Q: What does DFT-PBE give for Mo3W in P4/mmm?
A: The formation energy per atom is -0.01 eV atom⁻¹.

Task: estimate the DFT-PBEsol result for AgAuNbTaSc2 in Cm (2 + 2 superlattice) (remark: doubtful: it includes the strain energy of another functional's geometry).
Answer: formation energy per atom -0.10 eV atom⁻¹

Q: What does DFT-PBE give for InAlGa2N2As2 in P3m1 (2 + 2 superlattice)?
A: The formation energy per atom is 0.00 eV atom⁻¹.

Task: estimate the DFT-PBE result for NiPdCoFe in R3m.
Answer: formation energy per atom 0.07 eV atom⁻¹